Calculated properties

When GaN in P-6m2 is calculated with r2SCAN+D3(BJ), the electronic density of states near the Fermi level (within about 0.2 eV) is 0.214 states/eV per atom and the Fermi velocity averaged over the Fermi surface is 5.075 10⁵ m/s.
We ran GGA-PBE on VWN2 in R-3m (at 5 GPa) (remark: doubtful) and found that its electronic density of states near the Fermi level (within about 0.2 eV) is 0.768 states/eV per atom and its Fermi velocity averaged over the Fermi surface is 3.695 10⁵ m/s.
We ran GGA-PBE on InNbO3 in R32 (constrained to the InVO3 lattice) and found that its electronic density of states near the Fermi level (within about 0.2 eV) is 0.340 states/eV per atom.
When HfCrCSi in R3m is calculated with WC, the electronic density of states near the Fermi level (within about 0.2 eV) is 0.602 states/eV per atom and the Fermi velocity averaged over the Fermi surface is 2.338 10⁵ m/s.
When CoPdSi2 in P21 ((001) in-plane biaxial strain of +2%, no out-of-plane cell relaxation) is calculated with GGA-PBEsol, the electronic density of states near the Fermi level (within about 0.2 eV) is 0.444 states/eV per atom, the energy relative to the unstrained structure is 12.66 meV per atom and the mean biaxial stress (tension positive) is 7.871 GPa.
When YNi2Si2 in I4/mmm is calculated with GGA-PBE, the electronic density of states near the Fermi level (within about 0.2 eV) is 0.633 states/eV per atom.
When AuPdSn2 in P-3m1 is calculated with LDA, the electronic density of states near the Fermi level (within about 0.2 eV) is 0.333 states/eV per atom and the Fermi velocity averaged over the Fermi surface is 10.16 10⁵ m/s.
When Hf2Ta3C5 in R-3m (-1% axial strain in the [1-100] direction) is calculated with PW91, the electronic density of states near the Fermi level (within about 0.2 eV) is 0.253 states/eV per atom.
We ran GGA-PBE on CaBeTiPb2 in P4/nmm (remark: doubtful) and found that its electronic density of states near the Fermi level (within about 0.2 eV) is 0.541 states/eV per atom.
We ran LDA (VWN) on MoTaTe4 in P-6m2 and found that its electronic density of states near the Fermi level (within about 0.2 eV) is 0.550 states/eV per atom.
When CoAuSn8 in C222 (-3% axial strain in the [100] direction) is calculated with WC, the electronic density of states near the Fermi level (within about 0.2 eV) is 0.406 states/eV per atom.
We ran r²SCAN on NbSbI in P-6m2 and found that its electronic density of states near the Fermi level (within about 0.2 eV) is 0.605 states/eV per atom.
When Zr2TiPtSi4 in Pm (+2% isotropic strain within the (100) plane) is calculated with GGA-PBE, the electronic density of states near the Fermi level (within about 0.2 eV) is 0.537 states/eV per atom, the energy relative to the unstrained structure is 6.566 meV per atom and the mean biaxial stress (tension positive) is 2.857 GPa.
When MgSnAs2 in R3m (+1.5% axial strain in the [0001] direction) is calculated with SCAN (remark: doubtful), the electronic density of states near the Fermi level (within about 0.2 eV) is 0.051 states/eV per atom.
We ran vdW-DF2 on Ti2TaNb2N5 in C2/m (+1% biaxial strain in the (010) plane) and found that its electronic density of states near the Fermi level (within about 0.2 eV) is 0.440 states/eV per atom.
When NbW6 in C2/m ((001) in-plane biaxial strain of +3%, no out-of-plane cell relaxation) is calculated with GGA-PBE, the electronic density of states near the Fermi level (within about 0.2 eV) is 0.388 states/eV per atom and the mean biaxial stress (tension positive) is 16.76 GPa.